Compound & System & Method & Result \\
\hline
the second intermediate in the aqueous oxidation of the Si-Si bond of Si(OH)3-SiH2PH2 (a cluster model of phosphorus-doped silicon) by H2O2 & 3 further explicit waters, etchant at 1 mol/L, multistep oxidation; at this point: adduct & B3LYP-D4/C-PCM & Si-Si distance (bond to the leaving group) 2.351 Å \\
intermediate in the aqueous cleavage of the Si-Si bond of SiHF2-SiH3 (a cluster model of silicon) by acid hydrolysis with H3O⁺ & 3 further explicit waters, etchant at 1 mol/L, associative path; at this point: adduct & B3LYP-D4/C-PCM & Si-Si distance (bond to the leaving group) 2.354 Å; Si-O distance (new bond) 1.718 Å; angle between the new bond and the bond to the leaving group 117 degrees \\
second transition state in the aqueous cleavage of the Si-Si bond of Si(OH)F-Si on an edge of a ten-atom cage cut from silicon and capped with H, as on a (100) face (a cluster model of silicon) by OH⁻ with N(CH3)4⁺ & 3 further explicit waters, etchant at 1 mol/L, its parts already together, associative path; at this point: Si-Si breaks & B3LYP-D4/C-PCM & Si-Si distance (bond to the leaving group) 3.026 Å; magnitude of the imaginary frequency 61 cm-1 \\
the intermediate in the aqueous cleavage of the Si-Si bond of SiH(OH)-Si on an edge of a ten-atom cage cut from silicon and capped with H, as on a (100) face (a cluster model of silicon) by water (helped by NH3) & 3 further explicit waters, etchant at 1 mol/L, direct path with no adduct; at this point: with the bond broken and a new group on the center & B3LYP-D4/C-PCM & Si-Si distance (bond to the leaving group) 4.150 Å \\
first transition state of HF-induced aqueous scission of the Si-Si bond in Si(SiH3)(OH)2-SiH3, a silicon cluster model & 2 further explicit waters, etchant at 1 mol/L, associative path; at this point: Si-F forms and 2 H transfers & B3LYP-D4/C-PCM & Si-Si distance (bond to the leaving group) 2.349 Å; magnitude of the imaginary frequency 501 cm-1; Si-F distance (forming bond) 1.939 Å; angle between the forming bond and the bond to the leaving group 82 degrees \\
second saddle point on the aqueous H2SO5 oxidation pathway of the Si-Si bond of Si(SiH3)2F-SiH3, a silicon cluster model & 3 further explicit waters, etchant at 1 mol/L, its parts already together, multistep oxidation; at this point: Si-O forms, Si-Si breaks, O-O breaks and H transfer & B3LYP-D4/C-PCM & Si-Si distance (bond to the leaving group) 2.416 Å; magnitude of the imaginary frequency 445 cm-1 \\
the first transition state in the aqueous oxidation of the Si-Si bond of SiF3-SiH2F (a cluster model of silicon) by HO2⁻ & 3 further explicit waters, etchant at 1 mol/L, multistep oxidation; at this point: Si-O forms and 2 H transfers & B3LYP-D4/C-PCM & Si-Si distance (bond to the leaving group) 2.320 Å; magnitude of the imaginary frequency 128 cm-1; Si-O distance (forming bond) 2.234 Å; angle between the forming bond and the bond to the leaving group 74 degrees \\
first intermediate in the aqueous cleavage of the Si-Si bond of SiH3-SiH3 (a cluster model of silicon) by F⁻ & 2 further explicit waters, etchant at 1 mol/L, associative path; at this point: adduct & B3LYP-D4/C-PCM & Si-Si distance (bond to the leaving group) 2.349 Å; Si-F distance (new bond) 1.940 Å; angle between the new bond and the bond to the leaving group 90 degrees \\